DFT results

At the PBEsol level, a neutral Sr vacancy in Sr₂AuSb in P4/mmm (32-atom host supercell) shows a mean density of states in a window of roughly ±0.4 eV centred on EF of 0.355 states/eV per atom.
According to HSE06, a Hf substitutional on Y (8-fold site) in Y₁₀Ga₃As₃ in P6̄2m (Hf doping level: 10%) has a mean density of states in a window of roughly ±0.4 eV centred on EF of 0.476 states/eV per atom.
According to TASK, Sc₄AuGa₃ in P4/mmm has a mean density of states in a window of roughly ±0.4 eV centred on EF of 0.492 states/eV per atom.
According to PBEsol, a neutral C vacancy (site 2 of 4) in WSi₅C₆ in Pmm2 (48-atom host supercell) has a mean density of states in a window of roughly ±0.4 eV centred on EF of 0.243 states/eV per atom.
According to HSEsol, a neutral interstitial H atom in AuCu₅Sn₄ in P1 (30-atom host supercell) has a mean density of states in a window of roughly ±0.4 eV centred on EF of 0.251 states/eV per atom.
At the PBEsol level, Mn substituting for Pd in Pd2In3 in P-3m1 (1 in 12) (remark: doubtful) shows a mean density of states in a window of roughly ±0.4 eV centred on EF of 0.363 states/eV per atom and a spin polarisation of the electronic states near the Fermi level of -10.73 %.
According to PBEsol, a Pd substitutional on Rh in ScRhGa₅ in P4/mmm (1 of 4 replaced) has a mean density of states in a window of roughly ±0.4 eV centred on EF of 0.304 states/eV per atom.
At the LDA level, a Ge substitutional on Si in anticotunnite dimagnesium silicide (1 of 16 replaced) shows a mean density of states in a window of roughly ±0.4 eV centred on EF of 0.233 states/eV per atom.
According to r²SCAN+SOC, TaV₂Ga in P4/mmm has a mean density of states in a window of roughly ±0.4 eV centred on EF of 0.801 states/eV per atom.
According to r²SCAN+D3(BJ)-ATM+SOC, Sc₂Pt₂Ga in Immm has a mean density of states in a window of roughly ±0.4 eV centred on EF of 0.602 states/eV per atom.
According to r2SCAN, a Sc substitutional on Hf in SrHfPt in P4/nmm (1 of 8 replaced) has a mean density of states in a window of roughly ±0.4 eV centred on EF of 0.900 states/eV per atom.
At the PBEsol level, a Se substitutional on S (6-fold site) in Sr₃MgY₃S₈ in R3̄m (1 of 16 replaced) shows a mean density of states in a window of roughly ±0.4 eV centred on EF of 0.187 states/eV per atom.
At the HSEsol level, a Cd substitutional on In in LaPd₉In₂ in P4/mmm (1 of 4 replaced) shows a mean density of states in a window of roughly ±0.4 eV centred on EF of 0.446 states/eV per atom.
According to PBEsol, ZrCr₆Ge₆ in P6/mmm has a mean density of states in a window of roughly ±0.4 eV centred on EF of 0.839 states/eV per atom, a G_Hill of 118.3 GPa, a Young's modulus (Voigt–Reuss–Hill average) of 295.0 GPa, an elastic tensor component C11 of 351.0 GPa, an elastic tensor component C12 of 115.9 GPa and an elastic tensor component C13 of 100.2 GPa.
At the r²SCAN+D3(BJ)-ATM level, a vanadium substitutional on Sn in ζ′-Au₅Sn (1 of 4 replaced) shows a mean density of states in a window of roughly ±0.4 eV centred on EF of 0.379 states/eV per atom, a spin polarisation of the electronic states near the Fermi level of 22.72 %, a net spin magnetisation per cell of 2.602 μ_B and a highest spin moment of any atom of 2.470 μ_B.
According to HSE06, the neutral C self-interstitial in TaNbC₂ in P6̄m2 (32-atom host supercell) has a mean density of states in a window of roughly ±0.4 eV centred on EF of 0.282 states/eV per atom.